{"compound": "LaY₅Bi₆", "space_group": "C2/m", "system": "Ge substitutional on Bi (Ge_Bi) (site 2 of 2), 1-in-18 replacement", "method": "DFT-HSE06", "energy of substitution [eV]": 0.9}
{"compound": "Mn2IrN", "space_group": "P-6m2", "system": "(11-20) surface, 9.2 Å film", "method": "DFT-HSE06", "mean density of states in a window of roughly ±0.2 eV centred on EF [states/eV per atom]": 0.432, "spin polarization near the Fermi level [%]": -13.48, "largest on-site spin moment [Bohr magnetons]": 3.762}
{"compound": "Al₄SeS₃Te₂", "space_group": "Cm", "method": "PET-OMAD-S+D3(BJ) (machine-learned potential)", "atomic volume [Å³/atom]": 24}
{"compound": "Cr₂B", "space_group": "I4/mcm", "system": "Ga substitutional on B (Ga_B), 1-in-8 replacement", "method": "HSE03", "mean density of states in a window of roughly ±0.4 eV centred on EF [states/eV per atom]": 0.550}
{"compound": "K₂NaCrF₆", "space_group": "Fm3̄m", "system": "Sn substitutional on Cr (Sn_Cr), 1-in-4 replacement", "method": "BEEF-vdW", "net spin magnetization integrated over the cell [Bohr magnetons]": 10, "largest on-site spin moment [Bohr magnetons]": 2.801}
{"compound": "CsCl-type VRu(110) slab", "system": "10.5 Å slab", "method": "DFT-HSE06", "vacuum work function [eV]": 4.6}
{"compound": "Nb₂Pt₃", "space_group": "Fmmm", "method": "PBEsol+DMFT", "largest long-lived d-shell local moment in the paramagnetic state [Bohr magnetons]": 0.121, "largest equal-time local magnetic moment of any d shell [Bohr magnetons]": 1.719, "m*/m_band": 1.066}
{"compound": "In₃GaSe₄", "space_group": "P3m1", "method": "r2SCAN+D3(BJ)", "lattice parameter a [Å]": 3.952, "lattice parameter c [Å]": 16.72}
{"compound": "ilmenite-type CaSnO₃", "system": "Sc substitutional on Sn (Sc_Sn), 1-in-8 replacement", "method": "DFT-PBEsol", "net spin magnetization integrated over the cell [Bohr magnetons]": 1, "largest on-site spin moment [Bohr magnetons]": 0.132}
{"compound": "K₂IrF₆", "space_group": "P3̄m1", "method": "DFT-PBEsol", "mean density of states in a window of roughly ±0.4 eV centred on EF [states/eV per atom]": 0.566, "spin polarization near the Fermi level [%]": -59.11, "largest on-site spin moment [Bohr magnetons]": 0.550}
{"compound": "Sr3Si5", "space_group": "P31m", "system": "neutral H interstitial, 24-atom cell, from the pure elements", "method": "optB88-vdW", "remark": "doubtful: it includes the strain energy of another functional's geometry", "defect formation energy [eV]": 0.0}
{"compound": "HgRhF6", "space_group": "R-3", "system": "neutral Rh interstitial, 32-atom cell", "method": "DFT-HSE06", "theoretical largest energy gap near the Fermi level [eV]": 2.245, "theoretical E_LUMO − E_HOMO [eV]": 0.000, "net spin magnetization integrated over the cell [Bohr magnetons]": 1, "largest on-site spin moment [Bohr magnetons]": 0.214}